Calculations on Mn$_{2}$Ni$_{4}$InSb (No. 166) (-0.5% biaxial strain in the (0001) plane) with DFT-PBE yield a net magnetic moment μ of 1.04 Bohr magnetons per atom. Calculations on CaRu$_{2}$HfO$_{6}$ (No. 155) with SCAN yield a net magnetic moment μ of 0.00 Bohr magnetons per atom.